{"compound": "RbKSiTe3", "space_group": "P-1", "method": "r2SCAN+rVV10", "formation energy from the elements [eV per atom]": -0.8}
{"compound": "Na3(CO3)Cl", "space_group": "R-3c, rhombohedral", "method": "r2SCAN meta-GGA", "formation energy from the elements [eV per atom]": -1.9}